Calculations on the band of the O-H stretch of weakly hydrogen-bonded OH bonded to Si (2 modes per cell) at the reacting site before the step O-H* + O-HfBr3* → (O)2HfBr2* + HBr (earlier: HfBr4 binds at O-H and loses Br as HBr) on amorphous SiO$_2$ with 4.1 OH/nm² (1.5 nm² per periodic cell) with GGA-PBEsol (remark: such values missed their lab check in r2SCAN+rVV10; one small patch, and a learned potential made the glass) yield an intensity-weighted harmonic frequency ΣI_iω_i/ΣI_i of 3507 1/cm.